Calculated properties

| crystal | space group | system | method | remark | result |
|---|---|---|---|---|---|
| CdHg3Te4 | R3m | - | HSE06 | - | theoretical electronic band gap 0.19 eV |
| Ni5InP | P4/mmm | Sb incorporated on the P sublattice (SbP), substitution level 1/4 | SCAN+rVV10 | doubtful: the average over energy may be far from the value at the Fermi level itself, and can even change the other way | electronic DOS in a window of about ±0.4 eV centered on the Fermi energy 0.427 states/eV per atom |
| Hf3SSe3Te2 | P3m1 | Sb incorporated on the S sublattice (SbS), substitution level 1/4 | optB88-vdW | - | electronic DOS in a window of about ±0.4 eV centered on the Fermi energy 0.225 states/eV per atom |
| Ga6P2AsSb3 | P3m1 | neutral Ga vacancy (VGa) (next to 3 As and 1 Sb), supercell of 36 atoms | PBEsol | doubtful: the moment doesn't fit the electron count, so bands are partly filled on this k-mesh | net magnetic moment of the simulation cell (spin only) 0.687 μ_B; largest local magnetic moment (spin contribution) 0.056 μ_B |
| Pd2Ag7 | P-62m | neutral Pd vacancy (VPd), supercell of 27 atoms | r²SCAN | - | electronic DOS in a window of about ±0.4 eV centered on the Fermi energy 0.276 states/eV per atom |
| LaPd2Ga (10-10) | P63/mmc | 3.8-Å-thick slab | r²SCAN | - | vacuum work function 3.14 eV |
| Cu3BiS4 | I-42m | neutral H at an interstitial site (H_i), relative to the pure elements, supercell of 32 atoms | r²SCAN+SOC | doubtful: it includes the strain energy of another functional's geometry | defect formation enthalpy ΔH_f 0.13 eV |
| Zn2SiO4 phase II | - | Fe incorporated on the Zn sublattice (FeZn), substitution level 1/12 | HSE06 | - | lattice constant a 7.039 angstrom; lattice parameter c 6.477 angstrom; average distance from the impurity site to the 4 nearest atoms 2.007 angstrom; volumetric strain based on volume per atom 0.362 % |
| Sn4AsSeS2 | P2/m | neutral S vacancy (VS) (site 1 of 2), relative to the pure elements, supercell of 32 atoms | PET-OMat-S (machine-learned potential) | - | defect formation enthalpy ΔH_f 1.33 eV |
| SrO2 | Cmcm | Ce substituting for Sr, 1 in 12 | r²SCAN | - | theoretical E_gap (HOMO-LUMO) 1.069 eV |
| HfZrS | Imm2 | - | r²SCAN | - | D_calc 8.422 g cm⁻³; mean nearest-neighbor separation 2.630 angstrom; lattice constant a 3.407 angstrom; cell length b 23.63 angstrom; lattice parameter c 5.912 angstrom; average bond length from Hf to its 3 closest atoms 2.630 angstrom |
| SrAg2InGa (010) | Imm2 | 4.5-Å-thick slab | r²SCAN | - | vacuum work function 3.58 eV |